We ran optB88-vdW//rev-vdW-DF2 on SiHN(C(CH₃)(NCH(CH₃)₂))(CH(CH₃)₂) adsorbed on the Si termination of CoSi₂(111) (remark: the same calculation in rev-vdW-DF2 missed its lab check) and found that its ΔEf [CH₄(g)/NH₃(g)/SiH₄(g)/H₂(g) reference] is 4.57 eV. We ran B2GP-PLYP-D3(BJ)//ωB97X-D3(BJ) on the gas-phase dissociation MgH(tBu) → Mg(tBu) + H (remark: not checked against measurements) and found that its bond dissociation energy (BDE) at 0 K is 2.74 eV. When Al(CH₃)I* → AlI* + CH₃* on Al-terminated Al₃Ta(110) is calculated with harmonic transition-state theory on rev-vdW-DF2 (remark: this method missed its lab check on barriers; the surface itself rearranges; the saddle has no imaginary mode on a rigid slab), the log10 of the reverse rate constant in s⁻¹ at 300 °C, per site at unit coverages is 10.2. We ran r2SCAN on an O atom (bonded to 1 In, 1 Ga and 2 Zn; 3.19 Å from the defect) at interstitial H (charge -1; as a hydroxyl; nearest metals In at 2.5 Å, Ga at 2.6 Å, Ga at 2.7 Å, In at 2.8 Å and Ga at 2.9 Å) in a-InGaZnO₄ (remark: not checked against measurements; a learned potential made the glass; metals trap two of the electrons, and in HSE06 such forms are almost never as stable as charge +1; without the cell's charged background, about 0.2 eV higher per unit of positive charge; with the core hole its sign may differ) and found that its O 1s binding energy shift without final-state effects, relative to the O average in the defect-free film is -0.11 eV and its ΔEB(O 1s, initial state) with respect to the same site in the defect-free cell is 0.07 eV. When a Si atom (bonded to 1 H at 1.51 Å, 1 O at 1.64 Å and 2 Si at 2.34 Å; bonded to the added H; 1.3 Å into the Si from the interface) at a regular Si-Si bond with added 2 H (charge 0; 1.3 Å into the Si from the interface) in a stack of N-incorporated SiO₂ on Si(001) is calculated with HSE06 ΔSCF (remark: atoms' shifts narrowly missed their lab check; one small model of the interface; the frozen core made Si's shifts 12% too large in test molecules), the defect-induced shift in the Si 2p binding energy of the same atom is 0.14 eV. We ran LDA on r2SCAN+rVV10 geometries on a free-standing (201) slab of antipolar orthorhombic (Pbca) HfO₂ with 7 cation layers (indices based on a 10.0 × 5.2 × 5.0 Å unit cell, bare surfaces) (remark: not checked against measurements) and found that its specific surface energy (mean of both faces) is 1.84 J/m2, its energy difference E − Em (m: bulk monoclinic P21/c phase) is 635.4 meV per cation, its energy of the parent bulk crystal relative to the bulk monoclinic (P21/c) phase is 28.9 meV per cation and its absolute difference in E_vac between the top and bottom surfaces is 0.01 eV. We ran scalar-relativistic r2SCAN on a neutral In atom interacting with a neutral Xe atom in vacuum (lowest state identified, negative values mean the xenon end is negative) and found that its dipole at 0.8 Å internuclear separation is -2.56 D, its dipole at 0.9 Å internuclear separation is 1.20 D, its dipole at 1 Å internuclear separation is 2.25 D, its dipole at 1.1 Å internuclear separation is 3.25 D, its dipole at 1.2 Å internuclear separation is 3.84 D and its dipole at 1.3 Å internuclear separation is 4.21 D. We ran PBEsol + dilute-defect thermodynamics on Ni vacancy in Ni2Si (Pnma) (site of multiplicity 4 and symmetry .m., lowest such form found) (remark: the same calculation in r2SCAN missed its lab check on diffusion in compounds) and found that its apparent activation energy of defect formation at 300 °C in the perfectly stoichiometric compound is 0.90 eV, its effective formation energy at 300 °C with 0.2 at.% excess Ni is 1.20 eV and its effective formation energy at 300 °C with 0.2 at.% excess Si is 0.10 eV. We ran HSE06 on C on P's site in In4AsP3 (P-43m) (an ordered alloy) (remark: not checked against measurements) and found that its most positive stable charge state is 0.00 e and its lowest thermodynamically stable charge state is -1 e. We ran binary-encounter-Bethe (BEB) theory on Hartree-Fock orbitals with an ωB97M-V threshold on gaseous GaCl3(NH3) (name: amminetrichlorogallium) (remark: not checked against measurements) and found that its total electron ionization cross section at 100 eV is 14.1 Å², its total electron ionization cross section at 200 eV is 11.3 Å², its total electron ionization cross section at 500 eV is 6.74 Å² and its total electron ionization cross section at 1000 eV is 4.15 Å². We ran CCSD(T)//ωB97X-D3(BJ) on the gas-phase ion-pair formation e⁻ + Sn(NH2)3 → Sn(NH2)2⁺ + NH2⁻ + e⁻ (remark: not checked against measurements) and found that its 0 K thermochemical threshold energy is 9.02 eV. When the band of the Hf-Si stretch of Si bonded to three Ge and Hf (mixed with the motion of the slab's own bonds; Hf-Cl stretch of Cl bonded to Hf; one mode per cell) at the reacting site after the step Si-H* + HfCl4 → Si-HfCl3* + HCl on Si0.5Ge0.5(100)-(2×1), with one H on each dimer atom (1.2 nm² cell) is calculated with rev-vdW-DF2 (remark: one random arrangement of the alloy; the product may have lower forms; less sure, as it couples to atoms that were held), the harmonic normal-mode frequency is 375 cm^-1.